Computed values

At the r²SCAN level, Ir on Ga's site in wurtzite GaN (P63mc) (net spin 1 μB at charge +1 and 2 μB at charge 0) (remark: this method missed its lab check) shows a trap level E_t − E_v (+/0) of 1.48 eV and a trap depth E_c − E_t (+/0) of 0.88 eV. At the r2SCAN+rVV10 level, a C atom (bonded to 2 H and 2 C; one of 2 alike) of intact adsorbed Ru(EtCp)2 on bare amorphous InGaZnO4 (coverage 0.86 per nm²) (remark: one small patch, and a learned potential made the glass; a bond of the surface opens) shows a minimum C–H bond length of 1.09 Å, a length of the longest carbon–hydrogen bond of 1.10 Å, a minimum bond distance r_min(C–C) of 1.50 Å, a longest C–C bond length of 1.52 Å and a height above the topmost non-hydrogen atom of the adsorbate-free surface of 3.6 Å. According to detailed balance with unit sticking on optB88-vdW//rev-vdW-DF2, SiF3N(CH3)2(ads) on NbSi2(10-12) with Si termination (remark: the same calculation in rev-vdW-DF2 missed its lab check on binding energies) has a log10 of the desorption rate constant in s⁻¹ at 200 °C of 11.0, a log10 of the desorption rate constant in s⁻¹ at 300 °C of 12.0 and a log10 of the desorption rate constant in s⁻¹ at 400 °C of 12.7. According to r²SCAN, monoclinic (P21/c) ZrO2 with Zn on 6.25% of the cation sites and compensating vacancies on 3.12% of the O sites (stress-free, one quasi-random Zr30Zn2O62 cell) (remark: not checked against measurements) has a tr(ε_∞)/3 of 4.75. At the B2GP-PLYP-D3(BJ)//ωB97X-D3(BJ) level, the reaction Rh(CO)3(NO)(g) + e⁻ → Rh(CO)3⁺(g) + NO⁻(g) + e⁻ (remark: not checked against measurements) shows a 0 K thermochemical limit for the reaction of 9.88 eV. At the r2SCAN-D4/SMD//B3LYP-D4 level, the aqueous oxidation of the Si-Ge bond of Si(GeH3)(OH)2-GeH3 (a cluster model of SiGe) by peracetic acid with HF (1 mol dm⁻³ preassociated etchant, 3 further water molecules treated explicitly, oxidation in more than one elementary step) (remark: this method missed its lab check; the change with temperature is unreliable; ωB97M-V's barriers for Ge and SiGe are far above those from measured etch rates) shows a base-10 logarithm of the per-bond Eyring rate in s⁻¹ at 80 °C and a pre-associated etchant concentration of 1 mol L⁻¹ of 2.5. At the HSE level, a Si dangling bond (backed by three Si, a model of the Pb1 centre) near the interface of SiO2 on Si(001) under 1.5% biaxial tension (depth in Si = 1.1 Å, relative to interface 1) (remark: one site in one model) shows a M_tot (spin) for charge state -1 of 0.00 μB, a shortest bond distance from the Si atom, to a neighboring Si, charge state -1 of 2.348 Å and a partial charge of the silicon atom from intrinsic atomic orbitals, charge state -1 of -0.40 e. According to scalar-relativistic CCSD(T), an isolated pair of neutral V and Ni atoms (lowest electronic state found, relative to the separate atoms) (remark: not checked against measurements) has a pair potential V(r) at r = 1.2 Å of 19.78 eV, a pair potential V(r) at r = 1.3 Å of 10.64 eV, a pair potential V(r) at r = 1.4 Å of 5.491 eV and a pair potential V(r) at r = 1.5 Å of 2.695 eV.